RuNiCu (I4mm), +1.5% [100] uniaxial strain, lateral dimensions fixed by GGA-PBE => electronic density of states near the Fermi level (within about 0.2 eV) 1.301 states/eV per atom, avg. Fermi velocity vF 2.693 10⁵ m/s, strain energy per atom 2.525 meV per atom, stress along the uniaxial loading direction (positive for tension) 4.302 GPa
ordered Ti0.75Zr0.25Si (Pmmm) by GGA-PBE => electronic density of states near the Fermi level (within about 0.2 eV) 0.569 states/eV per atom
PbGe3 (P63mc) by revPBE => electronic density of states near the Fermi level (within about 0.2 eV) 0.177 states/eV per atom
WOS (Cmmm), +2% [100] uniaxial strain, lateral dimensions fixed by LAK => electronic density of states near the Fermi level (within about 0.2 eV) 0.324 states/eV per atom
Pb2SnNbO6 (P4/mmm) by GGA-PBE => electronic density of states near the Fermi level (within about 0.2 eV) 0.494 states/eV per atom
MnFeSi (P6_3/mmc), in the MnFeGe lattice by r²SCAN => electronic density of states near the Fermi level (within about 0.2 eV) 0.967 states/eV per atom, spin polarization P close to the Fermi level -63.83 %, highest spin moment of any atom 3.285 μB
ordered Zr0.5Ti0.5Ge (Amm2), +2% isotropic strain within the (001) plane by AM05 => electronic density of states near the Fermi level (within about 0.2 eV) 0.484 states/eV per atom
Ag8S (Immm), Immm starting geometry by r²SCAN => electronic density of states near the Fermi level (within about 0.2 eV) 0.157 states/eV per atom
Cu2TlSe2 (I4/mmm), -2.4% isotropic strain within the (100) plane by GGA-PBEsol => electronic density of states near the Fermi level (within about 0.2 eV) 0.466 states/eV per atom, strain energy per atom 5.786 meV per atom, direction-averaged in-plane stress σip (positive for tension) -1.855 GPa
AgCu2AuSn2 (I4mm), +2% isotropic strain within the (100) plane by revPBE+D3(BJ) => electronic density of states near the Fermi level (within about 0.2 eV) 0.343 states/eV per atom
CdPbSe2 (P4/mmm), at 4 gigapascals by WC => electronic density of states near the Fermi level (within about 0.2 eV) 0.166 states/eV per atom, avg. Fermi velocity vF 6.670 10⁵ m/s
TiMo2NbSi4 (Pmm2) by SCAN => electronic density of states near the Fermi level (within about 0.2 eV) 0.470 states/eV per atom
TaTiIr2 (P4/mmm) by GGA-PBEsol => electronic density of states near the Fermi level (within about 0.2 eV) 0.639 states/eV per atom
LaZn (Pm-3m) by vdW-DF-C09 => electronic density of states near the Fermi level (within about 0.2 eV) 0.952 states/eV per atom, avg. Fermi velocity vF 4.672 10⁵ m/s
zinc blende Sn0.5Ge0.5, at 4 gigapascals by vdW-DF-C09 (remark: doubtful) => electronic density of states near the Fermi level (within about 0.2 eV) 0.019 states/eV per atom
NiAs-type SnCu (P6_3/mmc), at 3 gigapascals by GGA-PBEsol => electronic density of states near the Fermi level (within about 0.2 eV) 0.321 states/eV per atom, avg. Fermi velocity vF 11.65 10⁵ m/s, ħω_p (directional average) 8.355 eV, intraband plasma frequency ωp (E ∥ ab) 8.691 eV, Drude plasma frequency for light polarized along c 7.638 eV, ⟨ρλ⟩ (orientational average) 8.801 10⁻¹⁶ Ω m²
InAlNSb (R3m), +2% (0001) biaxial strain, out-of-plane dimension fixed by r²SCAN => electronic density of states near the Fermi level (within about 0.2 eV) 0.200 states/eV per atom
TbIn2Ga (Fm-3m) by GGA-PBEsol (remark: doubtful) => electronic density of states near the Fermi level (within about 0.2 eV) 2.018 states/eV per atom, avg. Fermi velocity vF 2.225 10⁵ m/s, spin polarization P close to the Fermi level -72.28 %
HfNbCN (R3m), under uniaxial strain of -1% in the [0001] direction by r²SCAN => electronic density of states near the Fermi level (within about 0.2 eV) 0.324 states/eV per atom, avg. Fermi velocity vF 6.751 10⁵ m/s
MnS (P6_3/mmc) by PW91 (remark: doubtful) => electronic density of states near the Fermi level (within about 0.2 eV) 0.404 states/eV per atom
Au2InGaO4 (C2/m) by LDA => electronic density of states near the Fermi level (within about 0.2 eV) 0.138 states/eV per atom
InBPAs (P3m1), -1.6% biaxial strain in the (10-10) plane by LDA => electronic density of states near the Fermi level (within about 0.2 eV) 0.081 states/eV per atom, strain energy per atom 6.447 meV per atom, direction-averaged in-plane stress σip (positive for tension) -3.455 GPa
NaGe3 (Pm-3m) by WC+SOC (remark: doubtful: the k-mesh, or the interpolation on it, may be too coarse) => electronic density of states near the Fermi level (within about 0.2 eV) 0.378 states/eV per atom
LaZn2SnAs (P4/nmm) by WC => electronic density of states near the Fermi level (within about 0.2 eV) 0.349 states/eV per atom